DFT results

When a Zn atom (with a share of the trapped electrons; neighbours O at 1.90 and 2.13 Å; nearest metal Zn at 2.38 Å; 1.71 Å from the defect) at an O vacancy with one H 4.0 Å away (charge -1; as H on metal; the missing O was bonded to 1 Ga and 2 Zn; the metals nearest to the vacant site are Zn at 1.4 Å, Zn at 1.7 Å, Ga at 2.1 Å, Ga at 3.1 Å and Zn at 3.2 Å) in amorphous Ga-Zn oxide (Ga:Zn = 1:2) is calculated with LAK ΔSCF on r2SCAN geometries (remark: not checked against measurements; a learned potential made the glass; metals trap two of the electrons, and in HSE06 such forms are almost never as stable as charge +1; without the cell's charged background, about 0.2 eV higher per unit of positive charge), the core-level Zn 2p binding-energy shift (relative to its element's mean in the defect-free film) is 0.02 eV. We ran r2SCAN molecular dynamics on one impact of a neutral 25 eV H atom on amorphous Al2O3 with no surface termination (along the normal, targeting a point 0.1 Å from the highest Al, on a line 0.10 Å from Al 0.5 Å below the top and 1.69 Å from O at the top, slab at 0 K, depths under the host's highest atom (negative = above)) (remark: one trajectory, not a mean; a learned potential made the glass) and found that its depth of the projectile (at 0.1 fs) is -2.66 Å, its depth of the projectile (at 1 fs) is -2.03 Å, its depth of the projectile (at 1.9 fs) is -1.40 Å, its depth of the projectile (at 2.9 fs) is -0.78 Å, its depth of the projectile (at 4.1 fs) is -0.17 Å and its depth of the projectile (at 4.5 fs) is -0.21 Å. When the etch step (*F)2GaF2 → the surface without it + GaF3(g) (GaF3 leaving; once the site has reacted with 3 F2) on bare GaSb(110) (1.58 nm² cell) is calculated with r2SCAN+rVV10 (remark: other bonds change too; the saddle covers only part of the step), the zero-point correction to the activation barrier is -0.01 eV. We ran ωB97M-V/SMD//B3LYP-D4 on H3O⁺-assisted hydrolysis of Ti(OH)3–OTi(OH)3 (a cluster mimicking TiO2) at the Ti–O bond in water (1 additional explicit water molecule(s), etchant 1 mol/L, hydrolysis pathway) (remark: this method missed its lab check; includes the metal's uptake of water; the metal may hold too few waters; with so few waters the separated reactants lie too high, so the etchant seems too reactive; forms with a further bridge, which can be much lower, were left out) and found that its electronic energy of the reactant complex relative to the separated reactants is -98.4 kJ/mol, its electronic energy of the transition state relative to the separated reactants (Ti-O breaks) is -55.3 kJ/mol and its electronic energy of the product complex relative to the separated reactants is -58.4 kJ/mol. When a short-circuited Pt(111)/wurtzite Al0.67Sc0.33N(0001)/Pt(111) capacitor (8 cation planes thick, ordered alloy with zigzag chains of the rarer cation, fcc Pt strained to fit the film, abrupt single-domain model, with Al in place of the metal of the electrode's first plane at its top interface, polarized toward the top interface, planes counted from the interface that the polarization points away from) is calculated with r2SCAN+rVV10 (remark: not checked against measurements; an electrode reconstructed), the density of states at the Fermi level in cation plane 1 is 0.021 per eV per cation, the density of states at the Fermi level in cation plane 2 is 0.0030 per eV per cation, the density of states at the Fermi level in cation plane 3 is 0.00033 per eV per cation, the density of states at the Fermi level in cation plane 4 is 6.6e-05 per eV per cation, the density of states at the Fermi level in cation plane 5 is 0.00011 per eV per cation and the density of states at the Fermi level in cation plane 6 is 0.00049 per eV per cation. When the band of the O-H stretch of OH bonded to Si (one mode per cell) at the reacting site after the step Ta-O-H* + HfCl4 → Ta-O-HfCl3* + HCl (earlier: TaCl5 binds at O-H and loses Cl as HCl, then H2O replaces the grafted group's Cl with OH, releasing HCl (four times)) on α-cristobalite SiO2(101) with 4.9 single silanols per nm² (1.6 nm² cell) is calculated with GGA-PBEsol (remark: not checked against measurements; the product may have lower forms), the infrared intensity (per cell, field normal to the surface) is 2.0 km/mol. We ran r2SCAN with a full core hole on an O atom (of a hydroxyl; neighbours Zn at 2.02 Å (which has 4 O), In at 2.19 Å (6 O), In at 2.25 Å (6 O); H at 1.017 Å; 1.02 Å from the defect) at interstitial H (charge +1; as a hydroxyl; nearest metals Ga at 2.5 Å, In at 2.6 Å, Zn at 2.7 Å, In at 2.8 Å and Ga at 2.8 Å) in a-In–Ga–Zn–O with cation ratio In:Ga:Zn = 2:3:1 (broadened by 1 eV, energy scale aligned to the experimental peak of ZnO) (remark: not checked against measurements; a learned potential made the glass) and found that its peak cross-section of the O K-edge absorption (1st of 2 peaks) is 0.93 Mb and its peak cross-section of the O K-edge absorption (2nd of 2 peaks) is 1.31 Mb. When Nb_Pt in PtSi(011) (Si-terminated, site depth 4.0 Å) (c > a > b cell setting) is calculated with rev-vdW-DF2, the height of Nb above the clean surface's top atoms is -3.73 Å, the displacement of Nb from the lattice site is 0.31 Å, the distance from Nb to the nearest Si is 2.48 Å, the distance from Nb to the nearest Pt is 2.88 Å, the Bader charge of Nb is 0.91 e and the largest displacement of a host atom is 0.22 Å.